DFT results

When tetragonal HfCuSi2 (P4/nmm) (biaxial ε∥ = +1.2%, (001) plane) is calculated with HSE, the calculated band gap is 0.00 eV.
When cubic TaV3Pt4Al4 (P-43m) is calculated with PET-OMat-S (machine-learned potential), the shear modulus (Hill average) is 52.51 GPa, the Young's modulus (Hill average) is 140.8 GPa, the highest zone-centre vibration of the computed cell is 333.0 cm⁻¹, the energy of mixing from TaPtAl and VPtAl in the F-43m structure is 5.880 meV/atom, the Poisson's ratio (Hill average) is 0.341 and the longitudinal speed of sound in a polycrystal is 4.738 km/s.